Computed values

| Crystal | Space group | Functional | Result |
|---|---|---|---|
| C$_{24}$H$_{24}$O$_{2}$S$_{6}$ | P$\bar{1}$, no. 2 | r²SCAN+rVV10 | theoretical direct band gap 0.54 eV |
| LiMn3Cl8 | C2/m | r²SCAN+U+rVV10 | net magnetic moment μ 1.2 Bohr magnetons per atom |
| SrMg(SO$_{4}$)$_{2}$ | R$\bar{3}$, no. 148 | hybrid DFT (HSE06) | theoretical electronic band gap 8.2 eV |
| K$_{2}$ZnNiF$_{6}$ | Fm$\bar{3}$m, no. 225 | r²SCAN+U | mean Bader effective charge Q$_{B}$ of K 0.90 e; mean Bader effective charge Q$_{B}$ of Zn 1.52 e; mean Bader effective charge Q$_{B}$ of Ni 1.49 e; mean Bader effective charge Q$_{B}$ of F -0.80 e |
| Ag$_{4}$CuTe$_{3}$Se$_{8}$ | C2/m, no. 12 | DFT (r2SCAN) | N(E$_{F}$) with SOC 0.51 per eV per atom |
| PmInSnBr$_{6}$ | P$\bar{3}$1c, no. 163 | r²SCAN+rVV10 | energy spacing of the two uppermost valence bands 0.21 eV |
| LaAuCd | P$\bar{6}$2m, no. 189 | DFT (r2SCAN) | unscreened free-electron (Drude) plasma energy 3.66 eV; minimum unscreened plasma energy over polarizations 3.34 eV; lowest plasmon energy 8.85 eV; −Re(ε)/Im(ε) at a wavelength of 633 nm 0.48; solar absorptance at zero transmittance 39 %; luminous transmittance of a 10 nm thick film 30 % |
| CaLa2Sb2 | P4/mbm | r²SCAN+rVV10 | volume per atom 32 Å³ per atom |
| Zr6Fe2Al | Immm | DFT (r2SCAN) | net magnetic moment μ 0.0 Bohr magnetons per atom |
| C$_{15}$H$_{13}$N$_{3}$ | P2$_{1}$, no. 4 | r²SCAN+rVV10 | energy spacing of the two uppermost valence bands 0.04 eV |
| LiCuPdF$_{6}$ | Pc, no. 7 | r²SCAN+U | occupation n_3d per Cu atom 9.1; mean energy of the filled copper 3d states measured from the valence band edge -3.42 eV; occupation n_4d per Pd atom 7.9; mean energy of the filled palladium 4d states measured from the valence band edge -2.82 eV; occupation n_2p per F atom 5.6; mean energy of the filled fluorine 2p states measured from the valence band edge -3.76 eV |
| FrGdW$_{2}$O$_{8}$ | C2/c, no. 15 | r²SCAN+U | mean Gd spin moment together with the spin it induces in its surroundings 7 μB |
| Ba$_{3}$YSn$_{2}$O$_{9}$ | P$\bar{3}$m1, no. 164 | DFT (r2SCAN) | net magnetic moment μ 0.1 Bohr magnetons per atom |
| Bi$_{2}$CdF$_{12}$ | P$\bar{1}$, no. 2 | r²SCAN+rVV10 | in-plane electron mass 0.83 m0; electron effective mass m$_{n}$* (density of states) 0.80 m0; effective density of states for electrons at T = 300 K 1.8e+19 cm^-3; spacing of the two lowest CBs 0.78 eV; hole mass 14 m0; in-plane effective mass of holes 17 m0 |
| Na$_{2}$AuGa$_{3}$ | Cm, no. 8 | DFT (r2SCAN) | N(E$_{F}$) with SOC 0.26 per eV per atom |
| Ba$_{2}$LaOsO$_{6}$ | C2/m, no. 12 | DFT (r2SCAN) | energy above hull (E$_{hull}$) 0.0 meV atom⁻¹; cohesion energy 5.99 eV atom⁻¹; ρ$_{calc}$ 7.35 g/cm3; E$_{form}$ (SOC) -2.679 eV atom⁻¹ |
| SrRhTeO$_{6}$ | P312, no. 149 | DFT (r2SCAN) | absolute local spin moment on Rh including SOC 0.51 μB; total spin magnetic moment with spin-orbit coupling 0.99 μB per formula unit |
| TiV$_{2}$W$_{5}$ | I4/mmm, no. 139 | DFT (r2SCAN) | L* 80; a* value 1; b* value 2; CIE 1976 a,b chroma 2 |
| CsTl$_{2}$GaF$_{6}$ | R$\bar{3}$m, no. 166 | DFT (r2SCAN) | electron effective mass m$_{n}$* (density of states) 1.3 m0; effective density of states for electrons at T = 300 K 3.9e+19 cm^-3; spacing of the two lowest CBs 0.71 eV; hole mass 2.7 m0; DOS effective mass m*$_{DOS}$ (holes) 15 m0; effective density of states in the valence band at 300 K 1.4e+21 cm^-3 |
| Au4InSnBi2 | Imma | DFT (r2SCAN) | density of states at the Fermi energy 0.42 per eV per atom |
| CeGa | Cmcm, no. 63 | DFT (r2SCAN) | mean Bader effective charge Q$_{B}$ of Ce 1.22 e; mean Bader effective charge Q$_{B}$ of Ga -1.22 e |
| Y$_{8}$MgNi$_{2}$Al | Imm2, no. 44 | DFT (r2SCAN) | volume per atom 26 Å³ per atom |
| Sr$_{5}$SnTe$_{6}$ | C2/m, no. 12 | r²SCAN+rVV10 | occupation n_5s per Sn atom 1.9; mean energy of the filled tin 5s states measured from the valence band edge -5.20 eV; occupation n_5p per Sn atom 1.8; occupation n_5s per Te atom 1.8; mean energy of the filled tellurium 5s states measured from the valence band edge -9.94 eV; occupation n_5p per Te atom 5.2 |
| Ca$_{2}$AcSbO$_{6}$ | Pc, no. 7 | DFT (r2SCAN) | occupation n_6d per Ac atom 1.1; mean energy of the filled actinium 6d states measured from the valence band edge -2.04 eV; occupation n_5f per Ac atom 0.4; mean energy of the filled actinium 5f states measured from the valence band edge -1.68 eV; occupation n_5s per Sb atom 0.7; mean energy of the filled antimony 5s states measured from the valence band edge -6.96 eV |